According to DFT-r2SCAN, Pt5AlSb (platinum aluminum antimonide) in P4/mmm has an elastic shear modulus of 75 GPa and an E-modulus of 201 GPa.

At the DFT-r2SCAN level, Eu3Ti2O7 in I4/mmm shows an elongation of the equilibrium morphology of 1, a flatness of the Wulff construction of 1.13, a proportion of the equilibrium particle surface occupied by the dominant facet type of 36 %, a ⟨γ⟩_Wulff of 1.10 J m-2, a formation energy at a particle size of 5 nm of -3.285 eV per atom and an area fraction of {001} facets in the Wulff shape of 35.5 %.

At the DFT-r2SCAN level, Nb5Ge4 (niobium germanide) in Pnma shows a mean E_vac for a set of vacancies of 0.63 eV.

According to DFT-r2SCAN, the (100) face of wakefieldite (yttrium vanadate) (against: water) has a semilocal ionization energy of 7.94 eV and a semilocal electron affinity χ = E_vac − EC of 4.60 eV.

At the the study of a defect (r2SCAN+rVV10, along one configuration coordinate) level, gallium-site zinc (Zn_{Ga}) in Ga7Te10 (gallium telluride) in R32 shows a total Huang-Rhys (HR) factor of the defect centre of 46.0 and an acceptor emission bandwidth at RT of 0.39 eV.

According to r2SCAN+rVV10, the stannite Cu2GeHgTe4 (102) surface has a surface energy γ of 0.47 J m-2.

According to r2SCAN+rVV10, the (0001) face of TlPt2S3 (thallium platinum sulfide) in P-3m1 has a semilocal electron affinity χ = E_vac − EC of 3.95 eV and a semilocal ionization energy of 4.85 eV.

According to DFT-r2SCAN, the (131) face of Mn-Pd compound MnPd5 in Cmmm has a surface energy γ of 1.54 J m-2.